Calculated properties

crystal	symmetry	case	method	remark	result
monoclinic HfO2	No. 14	As_O, on the O site with 3 Hf neighbours at a mean 2.08 Å, net spin 0 μB at charge +3 and 1 μB at charge +2, in a metastable form at charge +3	DD-r2SCAN	it has rearranged away from the named sites; one charge is never the lowest (negative U)	triple donor level (3+/2+) above Ev 3.00 eV; triple donor level (3+/2+) below Ec 3.58 eV
4H-SiC	-	Rh_Si, on the hexagonal site of Si, net spin 2 μB at charge -1 and 3 μB at charge -2	DD-r2SCAN	-	double acceptor level (-/2-) above Ev 2.77 eV; double acceptor level (-/2-) below Ec 0.73 eV